Computed values

La substituting for Hf in a TiN(111)/monoclinic HfO₂(001)/TiN(111) stack, 2.7 Å from the outermost electrode plane at interface 1, site bonded to 6 O, 6.3×10¹³ cm⁻² by DFT (r2SCAN) (remark: one site in one model) → Bader electron transfer from the defect to the electrode 0.43, distance from the La atom to its nearest bonded neighbour, O 2.29 Å, net atomic charge of La from Bader analysis 1.90 e
Si(100)-(2×1) surface made up of H–Si–Si–OH dimers with all OH groups on one side of the row, band of the N-C stretch of CH3 bonded to N (mixed with the N-C stretch of CH2 bonded to C and N; skeletal bend at Hf bonded to three N and O; the higher in wavenumber of 2 such; 2 modes per cell) at the reacting site after the step O-H* + Hf(NEtMe)4 → O-Hf(NEtMe)3* + HNEtMe, cell area 1.2 nm² by DFT-PBEsol (remark: not checked against measurements; the product may have lower forms) → IR band intensity per simulation cell (electric field along the surface normal) 25 km/mol